{"compound": "GeTa", "space_group": "Fm-3m", "method": "WC", "c44 [GPa]": 27.82, "Poisson's ratio from the Hill-averaged bulk and shear moduli": 0.326, "polycrystalline P-wave velocity [km s⁻¹]": 4.595, "transverse sound velocity vt of the polycrystalline aggregate [km s⁻¹]": 2.335, "Debye temperature derived from elastic moduli [K]": 298.9}
{"compound": "Ni₃Pt₂", "space_group": "I4/mmm", "system": "cell parameters taken from Pt₂Ag₃", "method": "SevenNet-0 (machine-learned potential)", "c44 [GPa]": 5.57, "Poisson's ratio from the Hill-averaged bulk and shear moduli": 0.390, "polycrystalline P-wave velocity [km s⁻¹]": 2.665, "transverse sound velocity vt of the polycrystalline aggregate [km s⁻¹]": 1.134, "Debye temperature derived from elastic moduli [K]": 148.8}
{"compound": "As₂CuNa₂Ni", "space_group": "P-6m2", "method": "MACE-MPA-0 (machine-learned potential)", "c44 [GPa]": 10.63, "Poisson's ratio from the Hill-averaged bulk and shear moduli": 0.344, "polycrystalline P-wave velocity [km s⁻¹]": 3.892, "transverse sound velocity vt of the polycrystalline aggregate [km s⁻¹]": 1.900, "Debye temperature derived from elastic moduli [K]": 230.9}
{"compound": "Co₃IrY₂", "space_group": "R-3m", "method": "PET-OMat-S (machine-learned potential)", "c44 [GPa]": 45.31, "Poisson's ratio from the Hill-averaged bulk and shear moduli": 0.333, "polycrystalline P-wave velocity [km s⁻¹]": 4.216, "transverse sound velocity vt of the polycrystalline aggregate [km s⁻¹]": 2.110, "Debye temperature derived from elastic moduli [K]": 280.1}
{"compound": "GaSb₅Sc₂Y₂", "space_group": "R-3m", "method": "PET-OMAD-S (machine-learned potential)", "c44 [GPa]": 32.00, "Poisson's ratio from the Hill-averaged bulk and shear moduli": 0.341, "polycrystalline P-wave velocity [km s⁻¹]": 3.929, "transverse sound velocity vt of the polycrystalline aggregate [km s⁻¹]": 1.932, "Debye temperature derived from elastic moduli [K]": 217.8}
{"compound": "Mn3FePd2", "space_group": "P4/mmm", "method": "MACE-MPA-0 (machine-learned potential)", "c44 [GPa]": 92.39, "Poisson's ratio from the Hill-averaged bulk and shear moduli": 0.305, "polycrystalline P-wave velocity [km s⁻¹]": 5.062, "transverse sound velocity vt of the polycrystalline aggregate [km s⁻¹]": 2.683, "Debye temperature derived from elastic moduli [K]": 370.4}
{"compound": "VAs", "space_group": "I41md", "method": "DFT (PBEsol)", "c44 [GPa]": 103.4, "Poisson's ratio from the Hill-averaged bulk and shear moduli": 0.256, "polycrystalline P-wave velocity [km s⁻¹]": 6.410, "transverse sound velocity vt of the polycrystalline aggregate [km s⁻¹]": 3.669, "Debye temperature derived from elastic moduli [K]": 496.6}
{"compound": "Y5NiTe4", "space_group": "I4/m", "method": "MACE-MPA-0 (machine-learned potential)", "c44 [GPa]": 21.53, "Poisson's ratio from the Hill-averaged bulk and shear moduli": 0.273, "polycrystalline P-wave velocity [km s⁻¹]": 4.002, "transverse sound velocity vt of the polycrystalline aggregate [km s⁻¹]": 2.238, "Debye temperature derived from elastic moduli [K]": 243.1}